Computed values

We ran HSE06 on monoclinic Cs6AuBr2Cl3 (C2/m) and found that its computed band gap is 4.01 eV.
We ran r2SCAN on Na6OBr4 (R-3c) and found that its electron effective mass is 0.36 m_e.
We ran r2SCAN + spin-orbit coupling on triclinic C26H20B2Br2N4O4 (P-1) and found that its valence spin splitting is 0.00 meV, its valence spin splitting coefficient α is 0.00 eV Å, its conduction spin splitting is 0.00 meV and its conduction spin splitting coefficient α is 0.00 eV Å.
When monoclinic Ni2GaP (P21/c) is calculated with r2SCAN, the interband ε2 (0.5 eV) is 57, the interband ε2 (0.75 eV) is 37, the interband ε2 (1 eV) is 26, the interband ε2 (1.25 eV) is 26, the interband ε2 (1.5 eV) is 24 and the interband ε2 (2 eV) is 20.
We ran r2SCAN on cubic TiV3N4 (Pm-3m) and found that its mean Bader basin volume (Ti) is 7.3 Å³, its mean Bader basin volume (V) is 7.7 Å³ and its mean Bader basin volume (N) is 10.6 Å³.
When monoclinic Li4Ni3Fe(PO4)4 (Pm) is calculated with r2SCAN+U, the site moments (Fe) is 3.45 μB.
We ran r2SCAN on tetragonal La4Mg3Ga (P4/mmm) and found that its interband ε2 (0.5 eV) is 61, its interband ε2 (0.75 eV) is 42, its interband ε2 (1 eV) is 36, its interband ε2 (1.25 eV) is 36, its interband ε2 (1.5 eV) is 26 and its interband ε2 (2 eV) is 18.
We ran r2SCAN+U on monoclinic Ba2CuMgFe2F14 (C2/c) and found that its magnetisation is 0.40 T.
When triclinic MgCo5MnO12 (P1) is calculated with r2SCAN+U+rVV10, the largest spin moment within a sphere is 2.59 μB.
When triclinic KIr(HF2)F4 (P1) is calculated with r2SCAN shifted to the HSE06 gap, the refractive index at 589 nm (at 51° from c) is 1.49, the refractive index at 589 nm (at 22° from a) is 1.60 and the refractive index at 589 nm (at 40° from c) is 1.61.
When hexagonal YRuIn (P-62m) is calculated with r2SCAN, the width of hyperbolic range is 0.00 eV and the mean interband ε2 from 800 to 2500 nm is 54.
When tetragonal Y2MgRuC (P4/mmm) is calculated with r2SCAN, the computed band gap is 0.00 eV.
When BaTi2As2O (P4/mmm) is calculated with r2SCAN, the electrons per atom (filled shells, Ba 5p) is 6.0, the band centre from the Fermi level (filled shells, Ba 5p) is -14.17 eV, the electrons per atom (filled shells, Ti 3d) is 2.6, the band centre from the Fermi level (filled shells, Ti 3d) is -2.77 eV, the electrons per atom (filled shells, As 4s) is 1.7 and the band centre from the Fermi level (filled shells, As 4s) is -10.86 eV.
When tetragonal CaCoPN (P4/nmm) is calculated with r2SCAN (remark: metallic, and in good metals electrons carry most of the heat), the bulk over shear modulus is 1.62, the longitudinal sound speed is 7.65 km/s, the transverse sound speed is 4.45 km/s, the mean sound speed is 4.94 km/s, the Debye temperature is 623 K and the minimum lattice thermal conductivity is 1.7 W/(m K).
We ran HSE06 on rhombohedral MnTi3Sn2(PO4)6 (R3) and found that its computed band gap is 2.90 eV.
When rhombohedral LiPa3U3S8 (R-3m) is calculated with r2SCAN, the nearest neighbours (Li–S) is 2.70 Å, the nearest neighbours (Pa–S) is 2.75 Å and the nearest neighbours (U–S) is 2.77 Å.